First-principles data

Compound & Symmetry & Method & Formation energy [eV per atom] \\
\hline
orthorhombic Al$_5$P$_3$Sb$_2$ & Imm2 & PET-OMAD-S (machine-learned potential) & -0.3 \\